Compound & System & Functional & Remark & ¹⁷O quadrupole coupling constant (C_Q) [MHz] & Asymmetry parameter of the nuclear quadrupole interaction \\
\hline
low-density amorphous InGaZnO$_{4}$ (4.75 g/cm³) & O atom (bonded to 2 Ga; to 1 In and 2 Ga without the defect; 3.52 Å from the defect) at an O vacancy (charge 0; the missing O was bonded to 2 In and 1 Ga; nearest metals Ga at 1.9 Å, In at 1.9 Å, In at 2.4 Å, Zn at 3.3 Å and Zn at 3.4 Å) & r2SCAN meta-GGA & such values missed their lab check; a learned potential made the glass; the structure isn't a minimum in HSE06 & -4.49 & 0.77 \\